Relaxed structures from a DFT study of an O vacancy near the interface of Al2O3 on Ge(001)

They can include metastable forms and reference structures, such as a clean host or a free molecule. Learned potentials proposed many of the starting structures, and made any amorphous part.

A reaction's end (Al52Ge96H6O89, charge +2), relaxed in r2SCAN:
243
Lattice="11.3521 0 0 0 11.3521 0 0.9681 0.4424 29.8057" pbc="T T T"
O 8.52 8.714 0.077
Ge 5.003 10.56 0.385
Ge 2.044 1.941 0.506
Ge 4.388 4.213 0.483
Ge 7.458 1.403 0.672
Ge 10.566 4.859 0.703
Ge 1.053 6.514 0.809
Ge 7.446 7.419 0.83
Ge 9.87 9.683 0.876
Ge 3.335 0.292 1.865
Ge 5.953 2.904 1.906
Ge 0.26 3.008 1.884
Ge 5.798 8.777 1.941
Ge 3.053 5.709 1.95
Ge 8.826 5.822 2.088
Ge 0.217 8.437 2.072
Ge 8.742 0.035 2.171
Ge 1.731 10.093 3.192
Ge 7.311 4.381 3.35
Ge 4.438 7.234 3.307
Ge 10.249 1.529 3.359
Ge 1.72 4.271 3.441
Ge 4.602 1.567 3.48
Ge 7.294 9.974 3.514
Ge 10.156 7.198 3.61
Ge 0.324 0.099 4.738
Ge 5.897 5.824 4.749
Ge 3.047 8.652 4.736
Ge 8.763 2.941 4.757
Ge 0.277 5.708 4.849
Ge 5.941 0.097 4.886
Ge 3.117 2.905 4.877
Ge 8.729 8.616 4.943
Ge 7.372 1.533 6.246
Ge 10.173 4.322 6.228
Ge 4.515 4.393 6.213
Ge 1.661 7.207 6.208
Ge 4.475 10.017 6.215
Ge 10.211 10.073 6.216
Ge 1.687 1.472 6.251
Ge 7.304 7.167 6.27
Ge 11.583 2.896 7.626
Ge 5.918 2.956 7.631
Ge 8.754 5.742 7.638
Ge 3.087 5.787 7.626
Ge 5.888 8.611 7.64
Ge 11.579 8.605 7.628
Ge 8.791 0.115 7.652
Ge 3.086 11.406 7.662
Ge 1.661 4.326 9.024
Ge 4.49 7.193 9.05
Ge 7.332 10.03 9.042
Ge 4.499 1.507 9.053
Ge 10.178 1.524 9.084
Ge 7.335 4.351 9.057
Ge 10.159 7.173 9.062
Ge 1.646 10.002 9.051
Ge 5.924 5.79 10.444
Ge 3.048 8.571 10.445
Ge 3.039 2.887 10.476
Ge 8.721 2.926 10.472
Ge 11.597 5.724 10.451
Ge 8.718 8.588 10.472
Ge 11.607 11.444 10.45
Ge 5.938 11.467 10.476
Ge 4.502 4.344 11.798
Ge 4.463 10.009 11.808
Ge 10.156 10.054 11.814
Ge 7.335 1.54 11.938
Ge 10.162 4.309 11.874
Ge 1.667 7.136 11.873
Ge 7.293 7.177 11.934
Ge 1.618 1.464 11.957
Ge 11.552 8.594 13.167
Ge 5.869 3.011 13.298
Ge 3.122 5.695 13.265
Ge 8.775 5.735 13.297
Ge 5.816 8.64 13.287
Ge 3.095 11.364 13.31
Ge 8.809 11.457 13.295
Ge 11.439 2.811 13.37
Ge 1.619 4.284 14.614
Ge 10.138 7.294 14.634
Ge 7.247 10.127 14.601
Ge 4.546 1.458 14.689
Ge 4.467 7.14 14.748
Ge 1.629 9.857 14.679
Ge 7.416 4.295 14.781
Ge 9.921 1.56 14.998
H 1.491 1.2 15.776
Ge 2.696 2.49 15.902
Ge 11.671 5.895 15.857
Ge 6.329 0.517 16.015
Ge 6.348 6.133 15.973
Ge 8.59 8.688 15.963
Ge 11.627 11.356 16.057
Ge 2.794 8.284 16.15
Ge 7.879 2.464 16.418
O 7.529 7.351 16.634
O 1.446 7.062 16.833
H 10.979 5.228 17.058
O 9.187 9.612 17.323
O 3.541 9.153 17.448
H 5.803 11.546 17.398
O 6.36 3.236 17.509
O 2.535 2.396 17.628
O 5.926 5.999 17.749
O 0.641 10.976 17.955
O 8.69 2.326 18.097
O 6.483 9.266 18.157
H 1.414 11.529 18.164
Al 6.669 7.509 18.539
Al 5.695 4.478 18.581
Al 1.049 6.723 18.608
Al 4.775 9.227 18.656
Al 1.713 3.301 18.819
O 1.892 5.13 18.775
Al 8.453 9.471 18.951
Al 7.074 2.404 19.059
O 11.335 3.175 19.085
O 5.802 1.295 19.287
O 10.781 6.224 19.348
O 1.367 8.278 19.251
O 8.219 7.694 19.354
Al 11.816 9.722 19.46
Al 9.83 2.259 19.629
O 5.118 7.753 19.573
O 4.479 4.709 19.779
O 10.156 9.222 19.787
O 6.826 4.01 19.88
O 4.467 10.426 19.918
O 7.763 10.676 20.054
Al 11.086 4.66 20.21
Al 6.06 11.278 20.237
Al 9.83 7.499 20.332
O 8.131 1.885 20.418
O 2.511 3.123 20.361
Al 2.835 4.979 20.372
O 10.301 0.726 20.567
O 1.411 10.755 20.658
O 9.729 3.763 20.827
O 3.073 6.591 21.13
Al 3.153 10.521 21.123
Al 5.704 4.418 21.249
O 1.09 5.082 21.248
Al 4.631 7.567 21.296
Al 8.545 11.654 21.422
Al 11.64 0.472 21.691
Al 8.379 3.097 21.72
O 5.727 6.144 21.66
O 11.206 7.457 21.707
O 8.822 6.986 21.795
Al 1.463 6.706 21.919
O 3.494 0.687 22.046
Al 2.76 2.425 21.963
O 3.539 9.026 22.016
O 6.313 11.521 22.007
O 4.575 3.349 22.123
O 6.27 8.511 22.115
Al 7.128 6.981 22.304
O 0.995 1.918 22.358
O 7.237 4.197 22.426
O 8.821 1.644 22.647
O 8.534 10.308 22.703
Al 4.957 0.607 23.098
Al 10.083 7.117 23.058
Al 6.792 9.848 23.16
O 11.308 10.884 23.163
O 2.597 3.263 23.572
O 1.721 6.752 23.591
Al 3.864 9.076 23.787
Al 4.319 3.47 23.894
O 5.139 10.373 23.875
O 7.444 6.44 23.963
Al 9.797 10.243 24.018
Al 0.909 2.697 24.113
Al 7.129 4.597 24.179
O 10.41 5.777 24.208
O 10.027 8.447 24.192
O 4.866 1.831 24.346
Al 8.882 1.829 24.371
O 4.463 7.591 24.36
O 10.312 2.893 24.462
O 7.394 2.774 24.622
O 5.326 4.793 24.571
Al 1.069 10.917 24.596
Al 12.154 5.931 24.724
O 2.606 10.021 24.658
O 7.157 9.102 24.857
O 9.039 11.545 25.033
O 1.332 1.233 25.091
O 0.878 4.253 25.21
Al 9.964 4.412 25.419
Al 7.673 7.454 25.401
Al 4.904 6.364 25.463
O 11.217 10.067 25.591
O 8.18 4.728 25.723
Al 10.74 8.247 25.961
Al 5.2 1.457 26.098
O 12.033 6.971 26.147
O 6.599 11.712 26.212
Al 6.443 9.954 26.307
Al 7.327 3.246 26.386
O 9.076 7.62 26.428
Al 3.258 10.14 26.392
O 3.741 0.569 26.481
O 6.351 6.885 26.48
O 2.778 3.098 26.672
O 3.768 5.883 26.727
Al 2.149 1.437 26.82
Al 8.409 11.654 26.779
O 8.544 2.132 26.912
O 5.678 2.97 26.855
Al 0.922 3.839 26.989
O 2.767 8.498 26.975
O 4.891 9.577 26.962
O 10.464 4.055 27.077
O 1.702 10.953 27.24
Al 2.146 6.829 27.286
O 7.936 9.932 27.35
O 11.949 2.166 27.519
Al 11.276 10.563 27.463
Al 3.473 4.352 27.632
O 9.996 11.731 27.618
O 10.737 8.894 27.672
Al 10.157 2.268 27.794
O 1.786 5.086 27.894
Al 9.007 8.638 27.976
Al 6.399 6.805 28.291
Al 3.886 8.593 28.455
H 5.536 10.528 28.832
O 6.218 5.164 28.866
O 8.009 7.418 28.901
O 2.625 1.337 28.958
O 2.548 7.322 28.985
Al 2.142 11.014 29.012
H 10.941 5.045 29.138
O 5.259 7.775 29.087
O 11.78 10.778 29.327
O 9.597 2.601 29.446
O 3.949 3.752 29.372
O 3.314 9.906 29.474
O 7.309 0.732 29.63

A reaction's end (Al52Ge96H6O89, charge +2), relaxed in r2SCAN:
243
Lattice="11.3521 0 0 0 11.3521 0 0.9681 0.4424 29.8057" pbc="T T T"
O 8.515 8.734 0.093
Ge 5.006 10.535 0.387
Ge 2.063 1.943 0.495
Ge 4.399 4.21 0.452
Ge 7.484 1.39 0.678
Ge 10.57 4.832 0.676
Ge 1.051 6.501 0.785
Ge 7.453 7.42 0.809
Ge 9.874 9.687 0.861
Ge 3.336 0.271 1.865
Ge 5.962 2.901 1.917
Ge 0.277 2.999 1.882
Ge 3.063 5.702 1.947
Ge 5.808 8.759 1.956
Ge 8.836 5.804 2.067
Ge 0.24 8.435 2.069
Ge 8.76 11.371 2.208
Ge 1.755 10.073 3.191
Ge 7.335 4.365 3.345
Ge 4.457 7.207 3.305
Ge 10.282 1.51 3.357
Ge 1.735 4.261 3.429
Ge 4.615 1.544 3.467
Ge 7.306 9.953 3.518
Ge 10.166 7.185 3.584
Ge 0.35 0.07 4.759
Ge 8.793 2.922 4.769
Ge 5.915 5.796 4.769
Ge 3.067 8.624 4.754
Ge 5.956 0.081 4.908
Ge 3.13 2.888 4.887
Ge 0.292 5.689 4.858
Ge 8.749 8.588 4.961
Ge 7.41 1.503 6.245
Ge 10.204 4.293 6.235
Ge 4.538 4.354 6.219
Ge 1.685 7.173 6.209
Ge 4.503 9.984 6.222
Ge 10.241 10.039 6.22
Ge 1.717 1.445 6.259
Ge 7.328 7.135 6.279
Ge 0.265 2.869 7.663
Ge 5.949 2.916 7.652
Ge 3.108 5.747 7.655
Ge 8.78 5.701 7.663
Ge 0.257 8.568 7.654
Ge 5.912 8.576 7.674
Ge 3.119 11.373 7.688
Ge 8.822 11.428 7.678
Ge 4.546 1.458 9.068
Ge 10.215 1.481 9.102
Ge 1.7 4.288 9.06
Ge 7.362 4.305 9.07
Ge 4.517 7.144 9.07
Ge 10.198 7.123 9.069
Ge 1.688 9.957 9.062
Ge 7.372 9.987 9.061
Ge 3.097 2.84 10.514
Ge 8.744 2.877 10.504
Ge 5.952 5.735 10.481
Ge 11.626 5.692 10.508
Ge 3.075 8.517 10.49
Ge 8.755 8.528 10.5
Ge 5.982 11.415 10.524
Ge 11.661 11.4 10.478
Ge 4.56 4.281 11.844
Ge 4.504 9.949 11.827
Ge 10.223 9.973 11.805
Ge 10.174 4.267 11.888
Ge 1.706 7.088 11.938
Ge 1.694 1.406 11.974
Ge 7.376 1.491 11.988
Ge 7.335 7.111 11.959
Ge 11.503 2.794 13.342
Ge 3.141 5.591 13.322
Ge 5.838 8.552 13.326
Ge 11.608 8.582 13.257
Ge 8.874 11.352 13.29
Ge 5.904 2.948 13.399
Ge 8.782 5.661 13.366
Ge 3.192 11.31 13.365
Ge 7.283 10.061 14.581
Ge 1.697 4.122 14.668
Ge 10.181 7.218 14.658
Ge 1.671 9.901 14.742
Ge 4.546 1.448 14.799
Ge 4.51 7.02 14.783
Ge 10.262 1.281 14.908
Ge 7.486 4.176 14.895
Ge 11.72 5.781 15.86
Ge 6.475 0.534 15.971
Ge 2.505 2.162 16.016
Ge 8.599 8.615 15.98
Ge 6.39 6.012 16.087
Ge 2.79 8.204 16.12
Ge 8.361 2.209 16.166
Ge 0.748 11.573 16.297
O 7.536 7.295 16.637
O 1.448 7.001 16.808
H 10.995 5.14 17.055
O 9.108 9.591 17.311
O 3.546 9.009 17.431
H 6.154 11.552 17.416
O 6.2 3.286 17.523
H 3.48 11.414 17.539
O 2.763 2.783 17.61
O 5.941 5.989 17.849
H 3.884 0.577 17.904
O 8.736 2.322 17.943
O 11.848 11.008 17.932
O 6.414 9.241 18.15
Al 5.611 4.446 18.648
Al 1.026 6.787 18.612
Al 6.631 7.519 18.608
Al 4.721 9.198 18.669
Al 7.021 2.358 18.84
Al 1.731 3.357 18.818
O 1.846 5.2 18.844
O 11.351 3.19 19.05
Al 8.469 9.469 18.962
O 5.799 1.196 19.168
O 1.335 8.358 19.186
O 10.762 6.276 19.344
Al 11.797 9.845 19.304
O 8.197 7.709 19.38
Al 9.839 2.261 19.55
O 5.081 7.752 19.625
O 10.152 9.256 19.767
O 4.444 4.764 19.871
O 4.427 10.4 19.93
O 6.772 3.89 19.98
O 7.734 10.644 20.06
O 8.131 1.842 20.193
Al 11.052 4.686 20.169
Al 6.031 11.238 20.206
Al 9.828 7.549 20.341
O 2.476 3.17 20.388
Al 2.775 5.02 20.418
O 10.283 0.758 20.568
O 9.631 3.802 20.672
O 1.376 10.766 20.656
Al 3.098 10.535 21.104
O 3.006 6.628 21.175
Al 8.548 0.36 21.33
Al 5.625 4.456 21.305
O 1.006 5.099 21.291
Al 4.571 7.595 21.329
Al 8.143 3.195 21.41
Al 11.632 0.469 21.657
O 5.663 6.182 21.722
O 11.165 7.498 21.733
O 8.781 7.025 21.804
Al 1.398 6.724 21.95
O 3.432 0.704 22.047
Al 2.709 2.442 21.97
O 3.504 9.058 22.033
O 6.225 11.523 21.978
O 6.236 8.55 22.133
O 4.528 3.345 22.154
Al 7.087 7.017 22.315
O 0.95 1.927 22.358
O 7.181 4.253 22.429
O 8.617 1.781 22.485
O 8.499 10.398 22.68
Al 4.9 0.639 23.08
Al 10.031 7.15 23.066
Al 6.757 9.922 23.121
O 11.265 10.912 23.152
O 2.536 3.292 23.58
O 1.678 6.777 23.622
Al 3.843 9.12 23.784
Al 4.258 3.495 23.909
O 5.109 10.423 23.903
O 7.403 6.473 23.977
Al 9.744 10.296 23.991
Al 0.843 2.711 24.082
Al 8.797 1.892 24.195
Al 7.099 4.618 24.172
O 10.357 5.82 24.233
O 9.97 8.493 24.193
O 4.808 1.854 24.348
O 10.251 2.909 24.415
O 4.431 7.641 24.383
O 7.338 2.79 24.649
O 5.287 4.816 24.573
Al 1.029 10.936 24.564
Al 12.098 5.952 24.735
O 2.569 10.045 24.661
O 7.138 9.163 24.844
O 8.994 11.649 24.977
O 1.279 1.251 25.08
O 12.156 4.267 25.21
Al 9.928 4.414 25.406
Al 4.891 6.393 25.446
Al 7.643 7.513 25.383
O 11.183 10.099 25.582
O 8.148 4.74 25.727
Al 10.708 8.277 25.949
Al 5.147 1.499 26.085
O 6.554 0.417 26.211
O 12.001 6.992 26.169
Al 6.408 10.01 26.279
Al 7.276 3.273 26.399
O 9.04 7.659 26.424
Al 3.232 10.158 26.379
O 3.704 0.587 26.481
O 6.329 6.93 26.477
O 2.749 3.102 26.625
O 3.769 5.897 26.722
Al 8.373 11.733 26.732
Al 2.104 1.449 26.768
O 5.591 3.035 26.854
Al 0.904 3.85 26.981
O 2.759 8.511 26.975
O 4.873 9.617 26.986
O 8.438 2.18 27.063
O 10.432 4.05 27.076
O 1.674 10.968 27.235
Al 2.145 6.83 27.269
O 7.908 9.996 27.33
Al 11.243 10.599 27.424
O 11.938 2.184 27.532
O 9.975 0.425 27.564
Al 3.507 4.327 27.57
O 10.7 8.937 27.667
Al 10.129 2.293 27.792
O 1.801 5.079 27.883
Al 8.967 8.691 27.938
Al 6.381 6.837 28.274
Al 3.88 8.623 28.441
H 5.551 10.514 28.825
O 6.249 5.191 28.867
O 7.988 7.469 28.889
O 2.619 1.348 28.969
O 2.537 7.333 28.977
Al 2.12 11.031 28.994
H 10.94 5.011 29.113
O 5.234 7.783 29.099
O 11.752 10.816 29.323
O 3.971 3.744 29.356
O 9.661 2.576 29.5
O 3.286 9.921 29.48
O 7.322 0.71 29.683

A reaction's end (Al52Ge96H6O89, charge +2), relaxed in r2SCAN:
243
Lattice="11.3521 0 0 0 11.3521 0 0.9681 0.4424 29.8057" pbc="T T T"
O 8.508 8.728 0.086
Ge 5.019 10.549 0.404
Ge 2.056 1.944 0.497
Ge 4.396 4.212 0.471
Ge 7.467 1.402 0.677
Ge 10.582 4.851 0.711
Ge 1.064 6.511 0.807
Ge 7.449 7.416 0.833
Ge 9.871 9.685 0.879
Ge 3.342 0.286 1.863
Ge 5.962 2.902 1.906
Ge 0.28 3 1.89
Ge 3.066 5.703 1.946
Ge 5.813 8.769 1.964
Ge 8.838 5.814 2.086
Ge 0.226 8.434 2.068
Ge 8.752 0.033 2.18
Ge 1.748 10.079 3.197
Ge 4.456 7.215 3.317
Ge 10.274 1.513 3.365
Ge 1.743 4.259 3.443
Ge 7.331 4.367 3.353
Ge 4.619 1.554 3.48
Ge 7.318 9.962 3.527
Ge 10.174 7.186 3.61
Ge 0.346 0.081 4.747
Ge 3.067 8.632 4.743
Ge 8.787 2.922 4.76
Ge 5.918 5.804 4.758
Ge 5.961 0.083 4.891
Ge 3.139 2.892 4.881
Ge 0.299 5.692 4.85
Ge 8.75 8.597 4.952
Ge 10.204 4.296 6.231
Ge 4.541 4.369 6.225
Ge 1.687 7.181 6.216
Ge 4.503 9.993 6.219
Ge 10.238 10.049 6.225
Ge 1.717 1.452 6.257
Ge 7.403 1.509 6.251
Ge 7.33 7.143 6.279
Ge 0.265 2.873 7.638
Ge 5.95 2.928 7.636
Ge 8.782 5.708 7.641
Ge 3.114 5.762 7.641
Ge 0.253 8.576 7.634
Ge 5.915 8.586 7.651
Ge 3.118 11.382 7.666
Ge 8.819 11.438 7.665
Ge 1.698 4.295 9.047
Ge 1.683 9.968 9.048
Ge 4.543 1.469 9.06
Ge 10.219 1.489 9.093
Ge 7.372 4.312 9.065
Ge 10.193 7.13 9.062
Ge 4.525 7.164 9.067
Ge 7.365 9.994 9.059
Ge 3.093 2.848 10.485
Ge 8.76 2.885 10.48
Ge 11.628 5.696 10.473
Ge 5.966 5.752 10.453
Ge 3.078 8.546 10.457
Ge 8.75 8.529 10.475
Ge 5.974 11.429 10.499
Ge 11.653 11.401 10.455
Ge 4.557 4.303 11.814
Ge 4.486 9.978 11.833
Ge 10.207 9.984 11.797
Ge 10.18 4.282 11.887
Ge 1.697 7.118 11.892
Ge 1.683 1.411 11.957
Ge 7.385 1.499 11.957
Ge 7.336 7.123 11.957
Ge 11.585 8.566 13.213
Ge 11.512 2.787 13.324
Ge 5.938 2.982 13.326
Ge 3.159 5.663 13.252
Ge 5.84 8.583 13.287
Ge 8.841 11.345 13.268
Ge 8.786 5.665 13.351
Ge 3.151 11.336 13.367
Ge 1.692 4.213 14.583
Ge 7.282 10.04 14.607
Ge 4.642 1.43 14.72
Ge 10.182 7.224 14.667
Ge 1.685 9.807 14.734
Ge 4.538 7.047 14.753
Ge 10.181 1.329 14.88
Ge 7.479 4.186 14.881
Ge 2.851 2.533 15.933
Ge 11.728 5.789 15.855
Ge 6.465 0.503 15.997
H 1.671 1.249 16.042
Ge 6.377 6.015 16.045
Ge 8.597 8.59 15.987
Ge 8.288 2.216 16.168
Ge 2.855 8.193 16.159
Ge 11.794 11.305 16.221
O 7.54 7.267 16.7
O 1.525 6.896 16.89
H 10.99 5.113 17.033
O 9.137 9.575 17.319
H 6.026 0.263 17.429
O 6.142 3.315 17.445
O 3.551 9.118 17.438
O 2.884 2.939 17.62
O 5.798 6.035 17.774
O 8.693 2.318 17.959
O 11.775 11.095 17.984
O 6.454 9.264 18.138
H 11.711 1.268 18.437
Al 5.465 4.473 18.54
Al 6.623 7.504 18.547
Al 0.906 6.815 18.599
O 11.53 2.239 18.694
Al 4.758 9.251 18.661
Al 1.721 3.17 18.835
Al 6.998 2.502 18.857
Al 8.365 9.506 18.929
O 1.354 4.98 19.047
O 1.26 8.387 19.141
O 5.773 1.351 19.218
O 10.674 6.389 19.406
O 8.14 7.748 19.412
Al 11.728 9.864 19.354
Al 9.813 2.105 19.477
O 5.079 7.786 19.592
O 6.704 4.064 19.807
O 4.289 4.739 19.789
O 10.082 9.314 19.793
O 4.434 10.467 19.908
O 7.694 10.736 20.017
Al 6.007 11.363 20.201
O 8.128 1.979 20.26
Al 11.183 4.948 20.309
O 2.36 3.114 20.446
Al 9.75 7.644 20.37
O 9.964 3.693 20.495
Al 2.701 4.955 20.532
O 10.223 0.672 20.573
O 1.36 10.783 20.659
O 2.99 6.641 21.119
Al 3.098 10.536 21.096
Al 5.658 4.444 21.204
Al 4.589 7.591 21.295
Al 8.466 0.354 21.387
Al 8.465 3.193 21.516
O 1.05 5.153 21.529
Al 11.578 0.453 21.691
O 5.675 6.156 21.659
O 11.188 7.545 21.748
O 8.805 7.022 21.812
O 3.469 0.692 22.038
Al 2.688 2.371 22.011
Al 1.458 6.851 22.019
O 3.491 9.042 22.005
O 6.309 11.625 21.961
O 4.562 3.378 22.11
O 6.248 8.526 22.106
O 7.356 4.28 22.327
Al 7.095 6.99 22.285
O 0.939 1.89 22.393
O 8.823 1.76 22.528
O 8.486 10.369 22.695
Al 4.956 0.641 23.064
Al 10.052 7.168 23.081
Al 6.774 9.849 23.162
O 11.272 10.88 23.172
O 2.577 3.265 23.572
O 1.729 6.904 23.685
Al 3.841 9.103 23.777
O 5.127 10.4 23.82
Al 4.308 3.491 23.877
O 7.428 6.473 23.947
Al 9.755 10.281 24.014
Al 0.873 2.715 24.124
Al 7.15 4.618 24.109
O 10.41 5.821 24.201
O 9.962 8.488 24.212
O 4.843 1.849 24.324
Al 8.861 1.886 24.263
O 4.471 7.62 24.334
O 10.297 2.934 24.428
O 5.336 4.817 24.516
O 7.373 2.804 24.567
Al 1.04 10.935 24.599
Al 12.147 5.981 24.74
O 2.59 10.05 24.654
O 7.137 9.131 24.857
O 9.015 11.625 24.985
O 1.299 1.252 25.099
O 0.863 4.29 25.201
Al 9.96 4.443 25.406
Al 4.905 6.382 25.434
Al 7.66 7.478 25.395
O 11.188 10.091 25.597
O 8.177 4.747 25.674
Al 10.711 8.277 25.98
Al 5.171 1.482 26.078
O 6.577 0.395 26.189
O 11.995 6.989 26.182
Al 7.303 3.278 26.339
Al 6.432 9.988 26.311
O 9.05 7.644 26.441
Al 3.24 10.16 26.39
O 3.72 0.591 26.471
O 6.341 6.897 26.467
O 2.763 3.114 26.653
O 3.76 5.891 26.689
Al 8.391 11.713 26.745
Al 2.129 1.457 26.823
O 5.645 3.015 26.804
O 8.5 2.181 26.932
O 4.878 9.604 26.949
Al 0.917 3.865 26.986
O 2.759 8.511 26.964
O 10.453 4.079 27.062
O 1.683 10.971 27.236
Al 2.139 6.843 27.285
O 7.931 9.98 27.335
O 11.936 2.197 27.523
Al 11.253 10.596 27.462
O 9.982 0.424 27.579
Al 3.485 4.359 27.606
O 10.71 8.931 27.681
Al 10.136 2.303 27.787
O 1.796 5.1 27.887
Al 8.981 8.676 27.983
Al 6.39 6.818 28.28
Al 3.874 8.609 28.448
O 2.617 1.352 28.946
O 6.218 5.175 28.853
O 7.992 7.445 28.901
H 5.555 10.501 28.856
O 2.541 7.338 28.981
Al 2.124 11.031 29.008
H 10.96 5.035 29.144
O 5.245 7.786 29.069
O 11.76 10.807 29.325
O 3.959 3.752 29.354
O 9.603 2.606 29.453
O 3.299 9.924 29.461
O 7.317 0.725 29.642
